DFT results

When a neutral Ge vacancy (site 2 of 2) in HfZrGe$_{2}$O$_{8}$ (I-4) (24 atoms/cell) is calculated with r2SCAN meta-GGA, the theoretical largest spacing between adjacent energy levels near the Fermi level is 2.989 eV and the theoretical E$_{gap}$ (HOMO-LUMO) is 1.282 eV.
When Sn substituting for Al in InAlTe3 (R-3) (1 in 6) is calculated with PBE+D3, the N(E) within ~0.4 eV of E$_{F}$ is 0.155 states/eV per atom.
We ran DFT (PBEsol) on CoRuSi$_{4}$ (P4/mmm) (remark: doubtful: the cell and its end members may not have kept one structure) and found that its CoSi$_{2}$–RuSi$_{2}$ mixing energy (Fm-3m endmembers as reference) is -10.88 meV atom⁻¹.
When SnSi$_{2}$ (P3m1) is calculated with DFT (PBEsol), the theoretical E$_{gap}$ (HOMO-LUMO) is 0.043 eV.
We ran PBE+D3 on the (10-10) surface of wurtzite AlN (P63mc) (5.4 Å film) and found that its electron affinity is 3.11 eV. In the lab, AlN (P63mc) shows an electron affinity of 1.9 eV.
When the (11-20) surface of Cu2AsBr (P3m1) (7.1 Å film) is calculated with RPBE, the electron affinity is 3.63 eV.
When a neutral Zn vacancy (site 2 of 5) in ordered ZnS$_{0.4}$Te$_{0.6}$ (Cm) (30 atoms/cell) is calculated with DFT (PBEsol) (remark: doubtful), the M$_{tot}$ per cell is 0.246 μB and the maximum local spin moment is 0.031 μB.
When a sheet of FeNbSe4 (Cm) (2 layers) is calculated with r²SCAN+rVV10 (remark: doubtful: it includes the strain energy of another functional's geometry), the cleaving energy is 0.35 J/m^2.
When a (111)-oriented surface of Co$_{3}$Al (Pm-3m) (6.1 Å thick) is calculated with EAM (force field), the surface energy is 1.64 J/m^2.
We ran PET-OMat-S (machine-learned potential) on an As dopant on a C site (site 1 of 4) in ordered Ge$_{0.25}$Si$_{0.75}$C (P3m1) (1 in every 16 substituted) and found that its energy of substitution is 3.03 eV.
When Hf$_{3}$Zr$_{3}$C$_{4}$N$_{2}$ (P321) is calculated with revTPSS (remark: doubtful: it includes the strain energy of another functional's geometry), the formation energy is -1.20 eV per atom.
When Co$_{5}$AgPd (P2$_{1}$/m) is calculated with DFT (PBE), the avg. distance from Pd to its 12 NNs is 2.674 angstrom and the avg. distance from Ag to its 12 NNs is 2.687 angstrom.